First-principles data

SevenNet-0 (machine-learned potential) gives bismuth on the tin site in orthorhombic copper iron tin sulfide (Cu2FeSnS4) (No. 42) (1 in 4) a substitution energy E_sub of 0.59 eV.

PBEsol gives triclinic Ge1 O6 Si1 Sn1 (No. 1) a ΔH_mix relative to SnSi2O6 (C2) and SnGe2O6 (C2) of 4.500 meV per atom.